compound, space group, case, theory, result
RuCo5, P2/m, -0.5% uniaxial strain along [010], PBE, longest Co–neighbour distance in the first coordination sphere 2.574 Å; mean lateral strain ε_lat 0.149 %
orthorhombic FeCoB₂, Pmn2₁, -, PBEsol, longest Co–neighbour distance in the first coordination sphere 2.109 Å
monoclinic Na₂CoSnO₄, C2/m, -2% biaxial strain in the (001) plane, r²SCAN, longest Co–neighbour distance in the first coordination sphere 2.249 Å; strain perpendicular to the (001) plane 1.281 %
orthorhombic CoAgSi₂, Pmc2₁, -1% biaxial strain in the (100) plane, PBEsol, longest Co–neighbour distance in the first coordination sphere 2.395 Å; strain perpendicular to the (100) plane 1.471 %
orthorhombic FeCoB, Ima2, +1.5% biaxial strain in the (001) plane, LDA, longest Co–neighbour distance in the first coordination sphere 2.660 Å; strain perpendicular to the (001) plane -1.286 %
Co4Pd, Cmcm, -1.5% uniaxial strain along [100], PBE, longest Co–neighbour distance in the first coordination sphere 2.900 Å; mean lateral strain ε_lat 0.474 %
orthorhombic RhCo₂Ni, Pmm2, +1.2% uniaxial strain along [010], PBE, longest Co–neighbour distance in the first coordination sphere 2.619 Å; mean lateral strain ε_lat -0.296 %
orthorhombic Fe₂Co₃Ni₃, Pmc2₁, -, PBEsol, longest Co–neighbour distance in the first coordination sphere 2.477 Å
CrPt2CoO4, P-1, -, PBEsol, longest Co–neighbour distance in the first coordination sphere 1.909 Å
monoclinic Fe₇Co, P2/m, -0.8% biaxial strain in the (100) plane, PBE, longest Co–neighbour distance in the first coordination sphere 2.477 Å; strain perpendicular to the (100) plane 0.655 %
CoCuSb6, Pmn21, +3% uniaxial strain along [010], PBE+D3(BJ), longest Co–neighbour distance in the first coordination sphere 2.694 Å; mean lateral strain ε_lat -1.359 %
Mn3CoNi4, Cmmm, -, PBE, longest Co–neighbour distance in the first coordination sphere 2.661 Å
CdCoCl4, C2/m, +2.4% biaxial strain in the (100) plane, rev-vdW-DF2, longest Co–neighbour distance in the first coordination sphere 2.478 Å; strain perpendicular to the (100) plane -2.043 %
orthorhombic La₂Co₃, Cmce, -, PBE, longest Co–neighbour distance in the first coordination sphere 2.457 Å
monoclinic CoNiAu₂Sn₄, C2/m, -4.5% biaxial strain in the (001) plane, r²SCAN, longest Co–neighbour distance in the first coordination sphere 2.661 Å; strain perpendicular to the (001) plane 6.114 %
Ru4RhCo3, Pmm2, -, PBEsol, longest Co–neighbour distance in the first coordination sphere 2.649 Å
monoclinic V₂Co₃Cu₃, C2/m, -4.5% uniaxial strain along [001], PBEsol, longest Co–neighbour distance in the first coordination sphere 2.600 Å
monoclinic PdPtCo₂O₄, C2/m, +3% biaxial strain in the (100) plane, PBEsol, longest Co–neighbour distance in the first coordination sphere 1.913 Å; strain perpendicular to the (100) plane -1.582 %
monoclinic RuCo₄Si₁₀, C2/m, -0.75% uniaxial strain along [010], PBE, longest Co–neighbour distance in the first coordination sphere 2.391 Å; mean lateral strain ε_lat 0.279 %
orthorhombic RuCo₂Cu, Imm2, -1.5% uniaxial strain along [010], PBEsol, longest Co–neighbour distance in the first coordination sphere 2.556 Å; mean lateral strain ε_lat 0.370 %
orthorhombic CoFe, Amm2, +2.4% biaxial strain in the (100) plane, PBEsol, longest Co–neighbour distance in the first coordination sphere 2.495 Å; strain perpendicular to the (100) plane -1.799 %
orthorhombic CoGe₂, Cmce, -, PBEsol, longest Co–neighbour distance in the first coordination sphere 2.510 Å
monoclinic RuRhCo₂, Cm, +1% biaxial strain in the (010) plane, PBE, longest Co–neighbour distance in the first coordination sphere 2.669 Å; strain perpendicular to the (010) plane -0.737 %
Co2Ge, Pnma, -, PBEsol, longest Co–neighbour distance in the first coordination sphere 2.733 Å